Computed values

We ran DFT-PBE on KGdSeTe (R3m) (+0.75% biaxial strain in the (0001) plane) and found that its a is 4.428 angstrom, its unit cell dimension c is 23.82 angstrom, its density ρ is 4.962 g/cm³, its mean distance to the closest neighbouring atom is 3.110 angstrom, its shortest Gd–X distance (X in the first shell) is 2.956 angstrom and its distance from Gd to its farthest first-shell neighbor is 3.129 angstrom. We ran DFT (LDA) on GeTa₂C₂Sn (P3m1, no. 156) and found that its a is 3.358 angstrom, its unit cell dimension c is 10.06 angstrom, its density ρ is 9.760 g/cm³ and its mean distance to the closest neighbouring atom is 2.153 angstrom.